PBEsol run on Mg-Zn-Ga compound MgZnGa6 in P4/mmm, silicon replacing gallium (next to 8 Ga, 2 Mg and 2 Zn), 1 out of 24 finished: substitution energy E_sub = 0.53 eV
PBEsol run on Cd5S2Se2Te in Cm, I substituting for Te, 1 in 4 (remark: doubtful: it relaxed to a cell whose proportions differ from the given one's by over 8%) finished: substitution energy E_sub = 0.27 eV
r2SCAN+D3(BJ)+SOC run on TaMo3S7Se in P3m1, phosphorus replacing selenium, 1 out of 4 (remark: doubtful: it includes the strain energy of another functional's geometry) finished: substitution energy E_sub = 1.41 eV
r2SCAN run on Y2HfN3 (yttrium hafnium nitride) in P-3m1, tantalum replacing hafnium, 1 out of 4 (remark: doubtful) finished: substitution energy E_sub = 1.91 eV
PET-OMAD-S (machine-learned potential) run on Ti-V compound TiV7 in R-3m, hafnium replacing titanium, 1 out of 4 finished: substitution energy E_sub = 0.53 eV
r2SCAN run on rock-salt zirconium mononitride, tantalum replacing zirconium, 1 out of 27 finished: substitution energy E_sub = 1.98 eV
mBEEF run on Ti2Ge (titanium germanide) in P31m, zinc replacing germanium (site 1 of 2), 1 out of 9 (remark: doubtful: it includes the strain energy of another functional's geometry) finished: substitution energy E_sub = 1.98 eV
HSE06 run on Ni-In compound Ni2In3 in P-3m1, vanadium replacing nickel, 1 out of 12 finished: substitution energy E_sub = 1.03 eV